1. Rh2NiSn (Fm-3m): r²SCAN density of states within about 0.4 eV of the Fermi level 0.922 states/eV per atom, spin polarisation near the Fermi level -67.77 %, largest spin moment on one atom 0.906 μB
2. rhombohedral Hg₃Zn₂Te₅ (11-20) surface (R3m), 4.5 Å thick film: GGA-PBEsol ionization energy 5.17 eV
3. Hf5Ta2C7 (P-1), neutral C vacancy (next to 5 Hf and 1 Ta), 28-atom cell, from the pure elements: r²SCAN defect formation energy 1.63 eV
4. orthorhombic CdZn₄SeTe₄ (Imm2): HSE energy of formation -0.65 eV/atom
5. Mn4NiAuN2 (P-6m2), (11-20) surface, 5.6 Å film: GGA-PBEsol net moment 1.32 μB/atom
6. tetragonal Ti₂TaNbC₄ (I4/mmm), P_C (next to 2 Nb, 2 Ta and 2 Ti), substitution level 1/16: r²SCAN density of states within about 0.4 eV of the Fermi level 0.281 states/eV per atom
7. rhombohedral Ba₂Pt₆BSb (R-3m), Baᵢ⁰, 30 atoms per supercell, pure elements as reference: MACE-MPA-0 (machine-learned potential) defect formation energy 1.59 eV
8. Mn6BGe2 (P-62m), neutral Mn vacancy (13-fold site), 27-atom cell, from the pure elements: r²SCAN defect formation energy 1.48 eV
9. alpha-quartz GeO2 (P3121), Cd substituting for Ge, 1 in 9: r²SCAN net spin moment of the cell 2 μB, largest spin moment on one atom 0.716 μB
10. orthorhombic KAs (001) surface (P2₁2₁2₁), 11.5 Å thick film: GGA-PBEsol surface energy 0.22 J/m2
11. monoclinic BaUTe₄ (C2/m): HISS calculated band gap 0.00 eV
12. orthorhombic BPSe₄ (P222), As_Se (site 1 of 2), substitution level 1/32: HSE06+D3 lattice constant a 5.670 Å, lattice constant b 5.707 Å, lattice constant c 9.441 Å, mean distance from the doped site to its 2 nearest neighbours 2.233 Å, change in volume per atom -0.997 %
13. tetragonal Co₃Pd (100) surface (I4/mmm), 5.4 Å thick film: HSE (remark: doubtful: the run may have ended in a false, metastable or unconverged electronic or spin state) work function 4.35 eV
14. rhombohedral CsIF₆ (R-3), O_F, substitution level 1/18: B3PW91 calculated widest gap near the Fermi level 3.344 eV, calculated gap between filled and empty levels 2.210 eV, net spin moment of the cell 1 μB, largest spin moment on one atom 0.220 μB
15. tetragonal SrCaSb (100) surface (I4/mmm), 12.1 Å thick film: r²SCAN+D3(BJ)+SOC work function 2.86 eV
16. monoclinic TeS (C2): optB88-vdW (remark: doubtful: the cell and its end members may not have kept one structure) energy of mixing from S and Te in the P3221 structure 13.78 meV/atom
17. hexagonal PtAu₁₅ (P-6m2), V_Au⁰ (site 4 of 5), in the gold-rich limit, using a cell of 32 atoms: r²SCAN defect formation energy 0.39 eV
18. Au5Al (P-62m): GGA-PBEsol lattice constant a 4.970 Å, lattice constant c 4.664 Å, density 16.84 g/cm³, mean distance to the nearest neighbour 2.823 Å, shortest distance between two atoms 2.789 Å
19. Fe4P2O11 (P-1): SevenNet-l3i5 (machine-learned potential) (remark: not the ground state) elastic Debye temperature 573.8 K
20. CoAg3Cu2 (C2/m): MACE-MPA-0 (machine-learned potential) volume 15.0 Å³/atom
21. tetragonal SrAu₂Ga₂ (P4/nmm), V_Ga⁰ (5-fold site), 30-atom simulation cell: r²SCAN mean outward shift of the defect site's first shell of neighbours -0.089 Å, largest shift of a host atom 0.340 Å
22. CdClI, ultrathin sheet: HSE electron affinity 3.23 eV
23. Au7Ag5 (C2/m): TM (remark: doubtful) density of states within about 0.4 eV of the Fermi level 0.256 states/eV per atom
24. rhombohedral V₂Nb₃Ta₂C₇ (R3m), Ge_C (site 6 of 7), dopant: Ge, 4.76%: GGA-PBEsol density of states within about 0.4 eV of the Fermi level 0.431 states/eV per atom